First-principles data

Q: What does MACE-MPA-0 (machine-learned potential) give for the (010) surface of VCo2NiSi2 in P21/m (5.3 Å film)?
A: The surface energy is 2.4 J/m².